DFT results

PBE0-D3(BJ)//ωB97X-D3(BJ) gives the gas-phase ion-pair formation e⁻ + AlMe2(dmp) → AlMe(dmp)⁺ + CH3⁻ + e⁻ (dmp: 3-dimethylaminopropyl) (remark: not checked against measurements) a thermodynamic energy threshold E<sub>thr</sub> at 0 K of 8.29 eV. r²SCAN with semicore states predicts that a Ga atom (bonded to 4 O at 1.82 to 1.86 Å) (the 2nd highest in coupling of 3 such) in amorphous Ga-Zn mixed oxide with a molar Ga-to-Zn ratio of 5:1 (quenched structure 1, no defects) (remark: such values missed their lab check; a learned potential made the glass) has a ⁷¹Ga quadrupolar coupling constant C_Q of 8.9 MHz.